Simulation summary

crystal, case, method, remark, result
"H/Si(001)-(2×1), H-covered everywhere but the reaction site", "reaction Si2H6(g) → Si2H5* + H* (dissociative adsorption) at the two atoms of one dimer (bare Si and bare Si), surface supercell of 2.36 nm²", transition-state theory on HSE06-D3(BJ)//r²SCAN+rVV10 with a CCSD(T) cluster correction, r2SCAN+rVV10 missed its lab check on barriers, "log10 of the rate constant of crossing the barrier in s⁻¹ (from the adsorbed state, 800 °C) 11.1; log10 of the rate constant of crossing the barrier in s⁻¹ (from the adsorbed state, 1000 °C) 11.3"
β-ZrF4(100), "ligand transfer F* + Hhfac → hfac* + HF, which hands hfac to a top Zr atom (originally bonded to 6 F), 1.54 nm² cell", transition-state theory on rev-vdW-DF2//r²SCAN+rVV10, r2SCAN+rVV10 missed its lab check on barriers; the products lie above the transition state, "log10 of the rate constant of crossing the barrier in s⁻¹ (from the adsorbed state, 150 °C) 6.9; log10 of the rate constant of crossing the barrier in s⁻¹ (from the adsorbed state, 250 °C) 8.0; log10 of the rate constant of crossing the barrier in s⁻¹ (from the adsorbed state, 350 °C) 8.7"